Computed values

Crystal	Space group	Case	Functional	Remark	Result	experiment
LiCuGa2Se4	I-4, No. 82	-0.75% uniaxial strain along [110]	vdW-DF	-	calculated smallest direct gap 0.627 eV	-
fluorite-type SnO2	Fm-3m, No. 225	-	MS-PBEl	-	energy of formation -1.35 eV per atom	SnO2 (tetragonal, P42/mnm): formation enthalpy -580.7 kJ/mol (298 K)
MgTiGa2	P4/mmm, No. 123	-0.8% uniaxial strain along [001]	r²SCAN	-	volume 16.1 Å³ per atom	-
ordered PbBrI0.75Cl0.25	Cm, No. 8	-	r²SCAN+rVV10	-	mean distance from I to its 3 nearest neighbours 3.217 Å; mean distance from Cl to its 3 nearest neighbours 2.925 Å	-
K2ScSbS4	P2/m, No. 10	-	GGA-PBEsol	-	mean electronic relative permittivity 7.353; long-wavelength refractive index (mean over directions) 2.712	-
VMo3Cu4Al4	I4mm, No. 107	-	r²SCAN+SOC	-	volume 13.9 Å³ per atom	-
N2H8AtCl	F-43m, No. 216	at 3 GPa	r²SCAN+D3(BJ)	-	calculated smallest direct gap 4.622 eV	-
SrMg2BiSb	Cmcm	-	GGA-PBEsol	doubtful: the cell and its end members may not have kept one structure	energy of mixing from SrMg2Bi2 and SrMg2Sb2 in the I4/mmm structure 1.193 meV/atom	-